vacant O site near the amorphous HfO$_2$/monolayer WSe$_2$ interface, 3-coordinated site (all Hf) in amorphous HfO$_2$, 2.0 Å away from interface 1 | HISS (remark: one site in one model; one charge is only metastable; the defect moves or rebonds away from this site; includes a wider rearrangement of the stack; a lower structure may be missing; the same calculation in HSE06 missed its lab check) | Fermi level at the +2/+1 charge-state crossover, relative to the monolayer WSe$_2$ VBM 2.15 eV | Fermi level at the +2/0 charge-state crossover, relative to the monolayer WSe$_2$ VBM 1.94 eV